Computed values

Crystal	Case	Functional	Remark	Result
amorphous Ga-Zn oxide (Ga:Zn = 1:2)	Zn atom (bonded to 5 O at 1.90 to 2.45 Å), defect-free, quenched sample 4	r2SCAN with semicore states	such values missed their lab check; a learned potential made the glass	⁶⁷Zn quadrupolar coupling constant C_Q 36.3 MHz
amorphous In-Ga-Zn oxide (In:Ga:Zn = 1:3:6)	Zn atom (bonded to 4 O; 2.60 Å from the defect) at an O vacancy with one H 2.9 Å away (charge -1; as H on metal; the missing O was bonded to 1 Ga and 3 Zn; the metals nearest to the vacant site are Zn at 1.7 Å, Ga at 1.7 Å, Zn at 1.7 Å, Zn at 2.6 Å and Zn at 2.9 Å)	r²SCAN	such values missed their lab check; a learned potential made the glass; metals trap two of the electrons, and in HSE06 such forms are almost never as stable as charge +1	⁶⁷Zn quadrupolar coupling constant C_Q 26.9 MHz; quadrupolar asymmetry parameter η_Q 0.78
amorphous Ga-Zn oxide (Ga:Zn = 2:1)	Zn atom (bonded to 3 O and 1 H; to 4 O without the defect; 2.06 Å from the defect) at an O vacancy holding one H (charge +1; as H on metal; the missing O was bonded to 2 Ga and 1 Zn; nearest metals Ga at 1.8 Å, Zn at 2.1 Å, Ga at 2.7 Å, Ga at 3.6 Å and Ga at 3.6 Å)	r²SCAN	such values missed their lab check; a learned potential made the glass	⁶⁷Zn quadrupolar coupling constant C_Q 39.5 MHz; quadrupolar asymmetry parameter η_Q 0.14
amorphous ternary oxide containing gallium and zinc in a mole ratio of 1 to 5	Zn atom (bonded to 3 O; to 4 O without the defect; 2.33 Å from the defect) at an O vacancy (charge +2; the missing O was bonded to 2 Ga and 1 Zn; nearest metals Zn at 2.3 Å, Ga at 2.9 Å, Ga at 2.9 Å, Zn at 3.0 Å and Zn at 3.2 Å)	LAK on r2SCAN geometries	such values missed their lab check; a learned potential made the glass; includes a lasting rearrangement of the glass	⁶⁷Zn quadrupolar coupling constant C_Q 49.8 MHz
amorphous ternary oxide containing indium and zinc in a mole ratio of 1 to 1	Zn atom (bonded to 4 O; 2.95 Å from the defect) at an O vacancy holding two H (charge +2; as one H on metal and a hydroxyl; the missing O was bonded to 3 In; nearest metals In at 1.9 Å, In at 2.3 Å, In at 2.7 Å, Zn at 3.3 Å and Zn at 3.4 Å)	r²SCAN	such values missed their lab check; a learned potential made the glass; includes a lasting rearrangement of the glass	⁶⁷Zn quadrupolar coupling constant C_Q 49.4 MHz; quadrupolar asymmetry parameter η_Q 0.15
a-InGaZnO (In:Ga:Zn = 1:1:2)	Zn atom (bonded to 4 O at 1.93 to 2.06 Å), non-defective cell, melt-quench realization 7	r2SCAN with semicore states	such values missed their lab check; a learned potential made the glass	⁶⁷Zn quadrupolar coupling constant C_Q 16.2 MHz
amorphous In-Ga-Zn oxide (In:Ga:Zn = 2:1:3)	Zn atom (bonded to 4 O at 1.92 to 2.03 Å), defect-free, quenched sample 5	r2SCAN with semicore states	such values missed their lab check; a learned potential made the glass	⁶⁷Zn quadrupolar coupling constant C_Q 25.0 MHz
a-InGaZnO (In:Ga:Zn = 1:1:4)	Zn atom (bonded to 4 O at 1.93 to 2.00 Å), non-defective cell, melt-quench realization 5	LAK on r2SCAN geometries	such values missed their lab check; a learned potential made the glass; the sign means little, as η is near 1	⁶⁷Zn quadrupolar coupling constant C_Q 16.7 MHz
amorphous In-Zn oxide (In:Zn = 1:3)	Zn atom (with a share of the trapped electrons; neighbours O at 1.91, 2.03 and 2.17 Å; nearest metal Zn at 2.55 Å; 1.9 Å from the defect) at an O vacancy holding one H (charge -1; as H on metal; the missing O was bonded to 1 In and 3 Zn; nearest metals Zn at 1.9 Å, Zn at 2.1 Å, Zn at 2.1 Å, In at 2.2 Å and Zn at 3.1 Å)	r²SCAN	such values missed their lab check; a learned potential made the glass; it may ionize in a larger cell; metals trap two of the electrons, and in HSE06 such forms are almost never as stable as charge +1	⁶⁷Zn quadrupolar coupling constant C_Q -23.8 MHz; quadrupolar asymmetry parameter η_Q 0.77
amorphous ternary oxide containing gallium and zinc in a mole ratio of 1 to 1	Zn atom (bonded to 4 O; 3.63 Å from the defect) at an O vacancy holding one H (charge -1; as H on metal; the missing O was bonded to 1 Ga and 3 Zn; nearest metals Ga at 1.8 Å, Zn at 2.6 Å, Zn at 2.6 Å, Zn at 2.7 Å and Ga at 2.8 Å)	r²SCAN	such values missed their lab check; a learned potential made the glass; metals trap two of the electrons; includes a lasting rearrangement of the glass	⁶⁷Zn quadrupolar coupling constant C_Q -14.6 MHz; quadrupolar asymmetry parameter η_Q 0.68
amorphous ternary oxide containing indium and zinc in a mole ratio of 1 to 2	Zn atom (bonded to 4 O; 3.00 Å from the defect) at interstitial H (charge +1; as a hydroxyl; nearest metals Zn at 2.4 Å, Zn at 2.5 Å, Zn at 2.6 Å, In at 2.7 Å and Zn at 3.0 Å)	r²SCAN	such values missed their lab check; a learned potential made the glass	⁶⁷Zn quadrupolar coupling constant C_Q 24.6 MHz; quadrupolar asymmetry parameter η_Q 0.84
a-InGaZnO (In:Ga:Zn = 1:2:1)	Zn atom (bonded to 4 O; 2.80 Å from the defect) at an O vacancy (charge +2; the missing O was bonded to 1 In and 2 Ga; nearest metals In at 2.4 Å, Ga at 2.4 Å, Zn at 2.7 Å, Zn at 2.8 Å and Zn at 3.0 Å)	r²SCAN	such values missed their lab check; a learned potential made the glass	⁶⁷Zn quadrupolar coupling constant C_Q -15.2 MHz; quadrupolar asymmetry parameter η_Q 0.68